Calculated properties

[ReO₃(H₂PO₄)(H₂O)₂]⁰(aq), distorted octahedral, singlet, ligand bound by 1 phosphoryl O, protonated at phosphoryl O ×2; ligand, in any protonation state: phosphate by B3LYP-D4/C-PCM with no outer waters -> Re–phosphoryl O bond length 2.052 angstrom, minimum Re=O(oxo) bond length 1.712 angstrom, maximum Re=O distance 1.717 angstrom, min. Re–water bond length 2.263 angstrom, longest Re–water bond distance 2.290 angstrom